Relaxed structures from a DFT study of an O vacancy near the interface of SiO2 on the polar faces of 4H-SiC (model 3)

They can include metastable forms and reference structures, such as a clean host or a free molecule. Learned potentials proposed many of the starting structures, and made any amorphous part.

A periodic cell (C91H8O61Si119, charge +2), relaxed in r2SCAN:
279
Lattice="11.0972 0 0 -0.4268 11.089 0 -0.2774 0.1456 26.3739" pbc="T T T"
C 4.138 4.52 0.617
C 3.282 7.506 0.597
C 0.048 0.07 0.746
C 8.043 0.806 0.668
C 5.039 1.543 0.695
C 1.97 2.202 0.747
C 10.14 3.029 0.724
C 7.144 3.781 0.676
C 1.166 5.239 0.743
C 5.52 9.663 0.676
C 9.307 5.984 0.789
C 6.322 6.726 0.759
C 0.343 8.19 0.789
C 8.519 9.001 0.817
C 2.425 10.427 0.841
Si 3.727 2.77 1.228
Si 9.782 1.28 1.266
Si 6.747 2.044 1.303
Si 0.736 3.515 1.327
Si 8.859 4.258 1.313
Si 5.863 4.999 1.306
Si 2.875 5.759 1.266
Si 8.039 7.221 1.337
Si 5.023 7.959 1.298
Si 4.199 10.902 1.275
Si -0.095 6.473 1.36
Si 2.036 8.677 1.374
Si 10.239 9.463 1.398
Si 7.184 10.202 1.364
Si 1.635 0.562 1.615
C 9.738 1.29 3.198
C 6.736 2.035 3.198
C 3.732 2.775 3.164
C 0.756 3.512 3.226
C 8.864 4.25 3.213
C 5.87 4.994 3.198
C 2.893 5.744 3.181
C -0.088 6.473 3.249
C 8.026 7.23 3.228
C 5.019 7.955 3.199
C 7.174 10.178 3.24
C 4.178 10.902 3.197
C 2.048 8.68 3.263
C 10.185 9.44 3.281
C 1.623 0.558 3.409
Si 6.31 0.312 3.84
Si 8.448 2.522 3.829
Si 5.446 3.268 3.814
Si 2.467 4.013 3.82
Si 7.587 5.488 3.831
Si 4.593 6.229 3.826
Si 6.733 8.446 3.84
Si 3.354 1.062 3.877
Si 0.319 1.807 3.897
Si 10.574 4.748 3.851
Si 1.619 6.956 3.864
Si 9.735 7.709 3.869
Si 3.752 9.183 3.852
Si 0.775 9.9 3.936
Si 8.888 10.667 3.864
C 6.31 0.306 5.742
C 8.444 2.522 5.737
C 5.452 3.265 5.724
C 2.471 4.008 5.734
C 7.587 5.484 5.735
C 4.596 6.227 5.731
C 6.732 8.44 5.743
C 3.338 1.055 5.772
C 0.328 1.798 5.786
C 10.58 4.747 5.754
C 1.62 6.96 5.764
C 9.728 7.705 5.769
C 3.75 9.184 5.756
C 0.769 9.912 5.817
C 8.877 10.659 5.765
Si 6.733 2.032 6.347
Si 5.875 4.993 6.342
Si 1.619 0.564 6.391
Si 9.72 1.296 6.375
Si 3.751 2.783 6.362
Si 0.765 3.523 6.377
Si 8.872 4.251 6.351
Si 2.896 5.729 6.365
Si -0.088 6.472 6.376
Si 8.016 7.209 6.357
Si 5.025 7.947 6.36
Si 2.05 8.679 6.393
Si 10.15 9.425 6.397
Si 7.164 10.162 6.362
Si 4.182 10.905 6.373
C 6.731 2.025 8.244
C 8.879 4.253 8.247
C 5.871 4.991 8.241
C 1.612 0.563 8.301
C 9.723 1.29 8.264
C 3.742 2.778 8.258
C 0.768 3.518 8.281
C 2.89 5.728 8.269
C -0.084 6.477 8.278
C 8.02 7.207 8.252
C 5.022 7.943 8.26
C 2.044 8.682 8.294
C 10.149 9.427 8.303
C 7.163 10.153 8.265
C 4.173 10.901 8.267
Si 7.162 3.759 8.837
Si 10.992 0.069 8.911
Si 8.02 0.792 8.87
Si 5.015 1.544 8.87
Si 2.048 2.292 8.908
Si 10.153 3.01 8.877
Si 4.163 4.495 8.881
Si 1.187 5.242 8.907
Si 9.305 5.983 8.874
Si 6.314 6.717 8.862
Si 3.32 7.443 8.896
Si 0.335 8.197 8.915
Si 8.441 8.92 8.898
Si 5.453 9.666 8.88
Si 2.47 10.411 8.893
C 7.164 3.76 10.71
C -0.112 0.071 10.847
C 8.021 0.78 10.766
C 5.004 1.54 10.771
C 2.05 2.296 10.845
C 10.154 2.997 10.774
C 4.15 4.494 10.788
C 1.179 5.24 10.823
C 9.32 5.986 10.771
C 6.318 6.718 10.752
C 3.315 7.435 10.817
C 8.439 8.904 10.825
C 5.447 9.659 10.781
C 2.465 10.413 10.805
C 0.339 8.209 10.85
Si 6.733 2.031 11.3
Si 8.878 4.251 11.314
Si 5.878 4.99 11.312
Si 1.613 0.566 11.387
Si 0.736 3.517 11.429
Si 8.021 7.156 11.43
Si 5.033 7.926 11.39
Si 2.066 8.688 11.411
Si 10.126 9.429 11.43
Si 7.156 10.149 11.393
Si 4.182 10.9 11.39
Si 9.684 1.309 11.458
Si 3.771 2.786 11.462
Si 2.878 5.711 11.456
Si -0.086 6.475 11.452
C 6.727 2.007 13.12
C 8.901 4.262 13.14
C 5.854 4.997 13.136
C 1.616 0.572 13.346
C 0.714 3.515 13.338
C 5.029 7.896 13.275
C 7.144 10.122 13.278
C 4.193 10.895 13.3
C 2.874 5.71 13.408
C -0.061 6.491 13.384
C 8.022 7.115 13.366
C 2.098 8.712 13.401
C 10.113 9.446 13.44
C 9.654 1.321 13.453
C 3.786 2.791 13.478
Si 0.761 9.921 13.638
Si 6.335 0.347 13.795
Si 3.371 1.028 13.895
Si 0.289 1.798 13.939
Si 8.286 2.676 13.899
Si 5.659 3.317 13.912
Si 10.499 4.77 13.892
Si 7.534 5.276 13.892
Si 4.636 6.153 13.874
Si 6.742 8.36 13.858
Si 2.405 3.985 14.009
Si 1.646 6.992 14.029
Si 9.703 7.663 14.009
Si 3.874 9.173 13.981
Si 8.764 10.678 14.024
C 7.165 3.752 15.135
O 6.437 0.548 15.421
O 10.153 4.857 15.516
O 4.812 5.939 15.489
H 9.703 7.693 15.492
O 6.7 8.247 15.483
O 3.382 0.816 15.569
O 0.492 1.769 15.585
O 4.218 9.153 15.619
O 2.091 3.884 15.663
O 1.794 7.284 15.653
O 8.459 10.658 15.661
H 7.17 3.758 16.221
Si 5.546 8.725 16.514
Si 7.107 11.087 16.488
Si 1.14 2.899 16.552
Si 2.969 0.86 17.055
Si 10.459 4.975 17.099
Si 4.672 6.035 17.092
Si 1.849 6.83 17.215
O 6.28 9.939 17.303
O 0.539 5.981 17.434
O 7.905 1.182 17.494
O -0.008 3.521 17.48
O 3.129 5.911 17.509
O 5.201 7.514 17.522
O 2.144 2.081 17.584
O 5.434 4.817 17.805
O 2.854 10.77 18.004
O 9.295 5.552 18.053
O 1.812 7.959 18.373
Si 7.613 1.67 18.993
O 7.044 3.184 18.988
Si 5.731 4.097 19.227
O 10.531 7.679 19.446
Si 9.638 6.304 19.49
O 6.527 0.705 19.733
O 4.497 3.139 19.682
Si 0.928 8.252 19.727
Si 2.607 10.572 19.655
O 9.017 1.611 19.789
O 1.159 9.879 19.849
O 3.843 9.621 20.024
O 8.199 6.708 20.068
O 3.059 0.974 20.255
O 6 5.234 20.33
O 10.461 5.195 20.352
O 5.9 7.882 20.532
Si 6.785 6.56 20.825
Si 3.9 2.224 20.898
Si 4.829 8.932 21.128
O 1.433 7.673 21.154
Si 6.325 0.616 21.361
Si 9.101 1.702 21.402
O 5.085 1.564 21.768
O 9.446 3.208 21.812
Si 10.377 4.519 21.827
O 5.631 10.172 21.803
O 2.978 3.103 21.855
O 10.171 0.668 22.009
O 7.657 1.251 22.005
O 2.794 5.728 22.119
O 3.864 8.127 22.119
Si 2.492 7.303 22.336
O 7.089 6.373 22.401
O 0.707 4.163 22.465
Si 2.298 4.301 22.693
O 9.643 5.599 22.751
O 8.741 9.658 23.256
Si 8.264 6.008 23.446
Si 9.518 11.07 23.455
O 2.012 7.634 23.878
O -0.11 11.021 24.119
O 2.694 4.243 24.269
O 8.673 7.296 24.309
Si 8.062 8.759 24.423
O 9.047 0.862 24.462
O 7.809 4.905 24.504
O 6.454 8.628 24.518
O 5.293 4.178 24.606
O 7.131 2.441 24.662
O 3.963 9.146 24.695
O 5.981 11.115 24.66
O 4.086 6.445 24.765
Si 3.937 4.865 25.133
Si 3.173 7.767 25.069
Si 7.607 1.01 25.189
Si 6.768 3.893 25.197
Si 5.397 9.693 25.195
Si 0.837 0.404 25.564
O 1.379 1.979 25.701
O 8.545 9.459 25.79
O 1.758 10.557 25.791
H 4.77 1.671 25.97
H 9.896 3.198 25.999
H 0.838 5.378 26.017
H 6.062 6.87 26.037
H 9.066 6.144 26.074
H 0.069 8.349 26.065

A periodic cell (C91H8O61Si119, charge -1, net moment 1 μB), relaxed in r2SCAN:
279
Lattice="11.0972 0 0 -0.4268 11.089 0 -0.2774 0.1456 26.3739" pbc="T T T"
C 4.116 4.498 0.59
C 3.271 7.487 0.575
C 0.035 0.057 0.737
C 8.028 0.793 0.661
C 5.026 1.53 0.69
C 1.955 2.188 0.743
C 10.126 3.017 0.719
C 7.131 3.768 0.668
C 1.151 5.225 0.734
C 6.309 6.713 0.747
C 5.505 9.649 0.664
C 9.295 5.972 0.781
C 0.331 8.177 0.781
C 8.508 8.987 0.811
C 2.412 10.414 0.83
Si 3.712 2.756 1.229
Si 9.769 1.268 1.267
Si 6.734 2.032 1.304
Si 0.723 3.502 1.33
Si 8.846 4.248 1.314
Si 5.845 4.986 1.295
Si 2.863 5.742 1.257
Si 8.027 7.208 1.335
Si 5.01 7.944 1.292
Si 4.186 10.889 1.275
Si -0.107 6.461 1.361
Si 2.027 8.661 1.365
Si 10.227 9.45 1.4
Si 7.171 10.188 1.361
Si 1.622 0.548 1.611
C 9.729 1.281 3.19
C 6.727 2.027 3.19
C 3.722 2.766 3.156
C 0.746 3.504 3.221
C 8.854 4.242 3.206
C 5.857 4.985 3.183
C 2.884 5.735 3.168
C -0.097 6.464 3.243
C 8.016 7.221 3.219
C 5.009 7.945 3.187
C 7.164 10.168 3.231
C 4.168 10.892 3.188
C 2.04 8.669 3.25
C 10.177 9.43 3.274
C 1.614 0.548 3.399
Si 6.301 0.304 3.844
Si 8.439 2.515 3.833
Si 5.436 3.261 3.816
Si 2.458 4.006 3.826
Si 7.576 5.48 3.834
Si 4.583 6.22 3.828
Si 6.723 8.436 3.844
Si 3.344 1.053 3.881
Si 0.312 1.798 3.902
Si 10.565 4.741 3.858
Si 1.611 6.948 3.869
Si 9.726 7.7 3.876
Si 3.743 9.173 3.857
Si 0.769 9.89 3.94
Si 8.88 10.658 3.868
C 6.303 0.301 5.733
C 8.44 2.518 5.728
C 5.444 3.263 5.712
C 2.464 4.006 5.728
C 10.574 4.745 5.75
C 7.58 5.481 5.727
C 4.589 6.221 5.723
C 6.724 8.432 5.735
C 3.743 9.178 5.75
C 3.333 1.052 5.765
C 0.324 1.793 5.779
C 1.615 6.955 5.76
C 9.723 7.699 5.763
C 0.767 9.906 5.809
C 8.873 10.653 5.756
Si 1.616 0.558 6.406
Si 9.717 1.292 6.385
Si 6.726 2.03 6.352
Si 3.745 2.781 6.373
Si 0.76 3.52 6.39
Si 8.866 4.249 6.361
Si 5.869 4.989 6.354
Si 2.892 5.726 6.382
Si -0.093 6.47 6.394
Si 8.011 7.205 6.373
Si 5.018 7.94 6.375
Si 2.045 8.674 6.413
Si 10.149 9.42 6.41
Si 7.159 10.155 6.367
Si 4.175 10.899 6.384
C 6.725 2.029 8.229
C 8.875 4.255 8.237
C 5.869 4.991 8.235
C 7.161 10.148 8.244
C 1.613 0.56 8.293
C 9.723 1.289 8.255
C 3.739 2.782 8.251
C 0.765 3.52 8.275
C 2.89 5.729 8.27
C -0.085 6.481 8.281
C 8.02 7.209 8.252
C 5.015 7.937 8.259
C 2.042 8.679 8.298
C 10.156 9.426 8.292
C 4.168 10.897 8.26
Si 10.996 0.064 8.932
Si 8.013 0.789 8.86
Si 5.008 1.543 8.876
Si 2.046 2.29 8.926
Si 10.148 3.015 8.889
Si 7.162 3.765 8.851
Si 4.164 4.497 8.908
Si 1.187 5.246 8.924
Si 9.304 5.983 8.897
Si 6.314 6.715 8.883
Si 3.312 7.444 8.935
Si 8.453 8.93 8.917
Si 5.452 9.662 8.886
Si 2.463 10.406 8.923
Si 0.335 8.203 8.955
C 8.007 0.78 10.721
C 7.169 3.767 10.711
C -0.105 0.074 10.834
C 4.998 1.54 10.751
C 2.05 2.296 10.826
C 10.147 3.009 10.765
C 4.161 4.5 10.802
C 1.183 5.251 10.819
C 9.323 5.989 10.776
C 6.325 6.718 10.755
C 3.304 7.441 10.844
C 8.47 8.929 10.807
C 5.451 9.654 10.764
C 2.46 10.411 10.815
C 0.343 8.218 10.875
Si 6.728 2.031 11.284
Si 1.61 0.565 11.445
Si 9.67 1.301 11.426
Si 0.743 3.524 11.421
Si 8.874 4.261 11.369
Si 5.896 4.992 11.366
Si 8.036 7.187 11.441
Si 5.036 7.922 11.402
Si 7.168 10.149 11.381
Si 4.181 10.895 11.391
Si 3.767 2.786 11.482
Si 2.879 5.707 11.497
Si -0.086 6.485 11.481
Si 2.054 8.706 11.516
Si 10.158 9.452 11.527
C 6.72 2 13.078
C 8.902 4.264 13.193
C 5.878 4.986 13.182
C 7.149 10.13 13.249
C 1.614 0.607 13.324
C 9.618 1.301 13.326
C 0.718 3.529 13.294
C 8.05 7.174 13.3
C 5.043 7.89 13.27
C 4.198 10.885 13.266
C 3.797 2.781 13.448
C -0.059 6.5 13.396
C 2.867 5.684 13.457
C 2.098 8.729 13.466
C 10.172 9.48 13.503
Si 6.331 0.343 13.758
Si 0.231 1.807 13.821
Si 6.769 8.365 13.822
Si 3.37 1.03 13.905
Si 8.271 2.646 13.899
Si 5.669 3.284 13.934
Si 10.518 4.767 13.899
Si 4.648 6.144 13.875
Si 2.396 3.905 14.05
Si 9.7 7.698 14.004
Si 3.878 9.165 13.971
Si 8.787 10.677 13.987
Si 7.551 5.29 14.064
Si 1.648 6.998 14.061
Si 0.835 10.03 14.145
C 7.135 3.572 15.158
O 6.42 0.507 15.383
O 0.051 1.862 15.433
O 3.406 0.793 15.525
O 10.308 4.816 15.543
O 4.812 5.972 15.495
H 9.671 7.643 15.49
O 6.729 8.29 15.454
O 4.239 9.141 15.608
O 8.468 10.705 15.628
O 2.055 3.588 15.688
O 1.737 7.178 15.716
H 7.164 3.634 16.238
Si 7.111 11.111 16.437
Si 1.001 2.594 16.509
Si 5.579 8.758 16.487
Si 1.871 11.137 16.462
Si 10.55 4.838 17.127
Si 4.733 6.071 17.085
O 1.644 1.334 17.278
Si 1.868 6.726 17.264
O 6.326 9.957 17.293
O 7.902 1.214 17.453
O 0.014 3.37 17.536
O 3.208 5.895 17.546
O 5.253 7.55 17.517
O 0.633 5.799 17.593
O 2.623 10.43 17.729
O 5.541 4.883 17.806
O 9.339 5.453 18.024
O 1.803 7.838 18.442
Si 7.595 1.665 18.945
O 7.038 3.178 19.035
Si 5.722 4.101 19.2
Si 2.545 10.504 19.344
Si 9.613 6.242 19.435
O 10.476 7.635 19.43
O 4.455 3.166 19.59
O 6.52 0.673 19.666
Si 0.877 8.209 19.725
O 8.985 1.595 19.78
O 1.132 9.819 19.838
O 3.812 9.606 19.861
O 3.059 0.922 19.973
O 8.153 6.641 19.991
O 5.954 5.197 20.37
O 10.406 5.16 20.367
O 5.859 7.856 20.495
Si 3.823 2.16 20.701
Si 6.753 6.54 20.779
Si 4.746 8.926 20.993
O 1.309 7.615 21.185
Si 6.254 0.588 21.272
Si 9.026 1.681 21.385
O 4.992 1.526 21.634
O 2.897 3.033 21.702
O 5.548 10.147 21.72
O 9.383 3.178 21.839
Si 10.341 4.475 21.825
O 10.112 0.66 21.999
O 7.577 1.215 21.974
O 3.78 8.126 22.007
O 2.767 5.688 22.076
Si 2.443 7.267 22.285
O 0.68 4.11 22.443
O 7.109 6.399 22.361
Si 2.286 4.231 22.596
O 9.642 5.549 22.791
O 8.742 9.637 23.25
Si 8.25 6.002 23.424
Si 9.498 11.06 23.439
O 2.011 7.591 23.853
O -0.128 11.028 24.106
O 2.715 4.167 24.177
O 8.669 7.282 24.3
Si 8.059 8.743 24.416
O 9.026 0.831 24.46
O 7.751 4.926 24.493
O 6.452 8.623 24.514
O 5.275 4.121 24.6
O 7.149 2.436 24.654
O 4.071 6.397 24.74
O 3.963 9.105 24.67
O 5.955 11.108 24.657
Si 3.167 7.727 25.04
Si 3.91 4.813 25.092
Si 7.589 0.995 25.185
Si 6.755 3.88 25.192
Si 5.383 9.677 25.184
Si 0.821 0.397 25.557
O 1.361 1.972 25.694
O 8.543 9.44 25.784
O 1.745 10.553 25.776
H 4.755 1.659 25.965
H 9.884 3.187 25.994
H 0.819 5.365 26.009
H 6.052 6.857 26.026
H 9.055 6.132 26.067
H 0.052 8.334 26.057

A periodic cell (C91H8O61Si119, charge +1, net moment 1 μB), relaxed in r2SCAN:
279
Lattice="11.0972 0 0 -0.4268 11.089 0 -0.2774 0.1456 26.3739" pbc="T T T"
C 4.129 4.511 0.61
C 3.276 7.496 0.581
C 0.042 0.061 0.737
C 8.036 0.799 0.658
C 5.031 1.534 0.686
C 1.963 2.193 0.739
C 10.132 3.02 0.715
C 7.133 3.772 0.666
C 1.158 5.23 0.734
C 5.512 9.656 0.664
C 9.299 5.975 0.778
C 6.315 6.718 0.75
C 0.335 8.181 0.779
C 8.512 8.992 0.806
C 2.418 10.418 0.833
Si 3.719 2.762 1.221
Si 9.775 1.271 1.258
Si 6.74 2.035 1.294
Si 0.729 3.506 1.318
Si 8.849 4.249 1.303
Si 5.853 4.991 1.297
Si 2.867 5.751 1.256
Si 8.031 7.212 1.327
Si 5.015 7.951 1.285
Si 4.192 10.893 1.267
Si -0.103 6.463 1.351
Si 2.03 8.666 1.361
Si 10.232 9.454 1.389
Si 7.177 10.194 1.352
Si 1.628 0.553 1.607
C 9.731 1.281 3.189
C 6.728 2.026 3.188
C 3.724 2.765 3.155
C 0.749 3.503 3.217
C 8.856 4.241 3.203
C 5.862 4.985 3.189
C 2.885 5.736 3.171
C -0.096 6.463 3.24
C 8.018 7.221 3.218
C 5.012 7.946 3.187
C 7.167 10.168 3.228
C 4.171 10.893 3.187
C 2.04 8.67 3.252
C 10.178 9.43 3.271
C 1.616 0.548 3.4
Si 6.303 0.302 3.832
Si 8.44 2.513 3.821
Si 5.439 3.259 3.806
Si 2.46 4.004 3.813
Si 10.566 4.739 3.843
Si 7.579 5.478 3.823
Si 4.585 6.22 3.818
Si 6.726 8.437 3.832
Si 3.745 9.173 3.844
Si 3.346 1.052 3.87
Si 0.312 1.797 3.89
Si 1.611 6.947 3.856
Si 9.727 7.699 3.862
Si 0.768 9.89 3.928
Si 8.88 10.657 3.856
C 6.302 0.296 5.732
C 8.437 2.512 5.727
C 5.444 3.255 5.714
C 2.463 3.999 5.724
C 10.573 4.738 5.744
C 7.58 5.475 5.725
C 4.588 6.217 5.721
C 6.724 8.43 5.732
C 3.742 9.174 5.746
C 3.33 1.045 5.762
C 0.32 1.788 5.776
C 1.612 6.95 5.754
C 9.721 7.695 5.759
C 0.761 9.902 5.807
C 8.869 10.649 5.755
Si 6.726 2.021 6.341
Si 8.865 4.242 6.345
Si 5.868 4.983 6.336
Si 1.611 0.554 6.386
Si 9.712 1.286 6.37
Si 3.743 2.772 6.356
Si 0.758 3.513 6.371
Si 2.888 5.719 6.359
Si -0.095 6.462 6.371
Si 8.009 7.199 6.351
Si 5.018 7.937 6.354
Si 2.043 8.669 6.388
Si 10.143 9.415 6.393
Si 7.157 10.151 6.357
Si 4.174 10.895 6.367
C 6.724 2.014 8.233
C 3.735 2.767 8.248
C 8.872 4.242 8.236
C 5.864 4.981 8.23
C 8.012 7.197 8.242
C 1.605 0.552 8.291
C 9.715 1.279 8.254
C 0.761 3.508 8.271
C 2.883 5.718 8.258
C -0.091 6.467 8.268
C 5.014 7.933 8.25
C 2.037 8.672 8.285
C 10.142 9.417 8.293
C 7.156 10.142 8.255
C 4.165 10.89 8.257
Si 7.155 3.748 8.831
Si 10.985 0.059 8.909
Si 8.013 0.782 8.866
Si 5.007 1.533 8.867
Si 2.041 2.281 8.905
Si 10.146 2.999 8.872
Si 4.155 4.484 8.877
Si 1.179 5.232 8.902
Si 9.297 5.973 8.87
Si 6.307 6.706 8.857
Si 3.312 7.434 8.893
Si 0.328 8.187 8.913
Si 8.434 8.909 8.895
Si 5.444 9.656 8.876
Si 2.462 10.401 8.891
C 7.157 3.748 10.7
C 6.311 6.708 10.742
C 10.977 0.061 10.836
C 8.014 0.769 10.755
C 4.996 1.529 10.76
C 2.043 2.285 10.832
C 10.147 2.986 10.762
C 4.143 4.481 10.776
C 1.173 5.23 10.812
C 9.313 5.975 10.762
C 3.307 7.425 10.807
C 0.331 8.198 10.843
C 8.434 8.894 10.816
C 5.439 9.65 10.771
C 2.457 10.403 10.796
Si 6.724 2.019 11.294
Si 8.872 4.239 11.31
Si 5.87 4.978 11.305
Si 1.605 0.557 11.393
Si 0.73 3.505 11.425
Si 8.014 7.145 11.426
Si 5.025 7.916 11.386
Si 2.059 8.68 11.413
Si 10.12 9.42 11.432
Si 7.149 10.138 11.388
Si 4.171 10.891 11.394
Si 9.678 1.298 11.457
Si 3.763 2.773 11.468
Si 2.872 5.7 11.452
Si -0.092 6.462 11.451
C 6.718 1.994 13.11
C 8.895 4.249 13.133
C 5.848 4.984 13.124
C 1.605 0.566 13.327
C 0.707 3.504 13.318
C 5.022 7.885 13.265
C 7.138 10.11 13.268
C 4.182 10.885 13.291
C 9.646 1.311 13.44
C 2.868 5.698 13.394
C -0.067 6.477 13.379
C 8.016 7.104 13.357
C 2.089 8.704 13.391
C 10.11 9.436 13.435
C 3.778 2.777 13.457
Si 0.759 9.924 13.649
Si 6.322 0.332 13.785
Si 3.357 1.015 13.948
Si 0.285 1.791 13.946
Si 8.277 2.662 13.89
Si 5.643 3.301 13.901
Si 10.498 4.749 13.893
Si 7.527 5.261 13.885
Si 4.629 6.141 13.863
Si 6.735 8.348 13.851
Si 2.398 3.966 14.006
Si 1.644 6.981 14.021
Si 9.699 7.651 14.004
Si 3.866 9.168 13.978
Si 8.758 10.67 14.018
C 7.153 3.737 15.123
O 6.435 0.53 15.405
O 10.146 4.829 15.51
O 4.818 5.922 15.475
H 9.696 7.679 15.485
O 6.698 8.232 15.474
O 3.303 0.806 15.557
O 0.455 1.782 15.573
O 2.082 3.87 15.637
O 1.806 7.269 15.637
O 4.223 9.13 15.606
O 8.45 10.648 15.652
H 7.154 3.739 16.209
Si 5.541 8.71 16.507
Si 7.096 11.076 16.479
Si 1.211 2.82 16.575
Si 3.486 1.121 17.141
Si 10.491 4.921 17.092
Si 4.673 6.013 17.079
Si 1.855 6.81 17.2
O 6.284 9.919 17.294
O 0.534 5.978 17.404
O 7.887 1.175 17.483
O 0.042 3.49 17.474
O 3.131 5.883 17.487
O 5.202 7.492 17.51
O 2.24 2.092 17.567
O 5.439 4.803 17.798
O 2.855 10.822 17.948
O 9.321 5.498 18.051
O 1.835 7.924 18.367
Si 7.588 1.656 18.981
O 7.031 3.171 19.003
Si 5.718 4.09 19.226
O 10.544 7.665 19.419
Si 9.653 6.291 19.465
Si 2.612 10.589 19.538
O 6.514 0.686 19.73
O 4.482 3.167 19.722
Si 0.941 8.26 19.699
O 8.997 1.588 19.775
O 1.168 9.874 19.807
O 8.211 6.709 20.036
O 3.823 9.605 19.986
O 3.073 0.947 20.27
O 6.006 5.247 20.309
O 10.463 5.199 20.365
O 5.909 7.898 20.503
Si 6.792 6.575 20.787
Si 3.887 2.204 20.898
O 1.423 7.671 21.139
Si 4.804 8.931 21.083
Si 6.307 0.604 21.355
Si 9.086 1.685 21.382
O 5.094 1.578 21.775
O 9.424 3.194 21.792
Si 10.364 4.5 21.822
O 5.596 10.163 21.796
O 2.963 3.071 21.877
O 10.171 0.669 22
O 7.655 1.214 22.003
O 2.77 5.707 22.107
O 3.871 8.093 22.088
Si 2.488 7.29 22.303
O 7.097 6.395 22.369
O 0.687 4.135 22.47
Si 2.28 4.28 22.684
O 9.63 5.561 22.771
O 8.74 9.655 23.245
Si 8.249 6.01 23.428
Si 9.517 11.067 23.439
O 2.02 7.619 23.857
O -0.113 11.012 24.11
O 2.667 4.245 24.269
O 8.675 7.293 24.294
Si 8.064 8.755 24.41
O 9.051 0.849 24.461
O 7.751 4.935 24.498
O 6.457 8.628 24.514
O 5.263 4.131 24.606
O 7.152 2.445 24.651
O 3.963 9.134 24.681
O 5.975 11.116 24.654
O 4.094 6.429 24.759
Si 3.175 7.752 25.045
Si 3.92 4.85 25.123
Si 7.607 1.006 25.177
Si 6.749 3.886 25.186
Si 5.394 9.689 25.18
Si 0.832 0.395 25.554
O 1.372 1.97 25.694
O 8.548 9.449 25.782
O 1.754 10.55 25.782
H 4.759 1.662 25.961
H 9.888 3.188 25.99
H 0.831 5.369 26.008
H 6.056 6.859 26.029
H 9.057 6.136 26.063
H 0.058 8.337 26.055
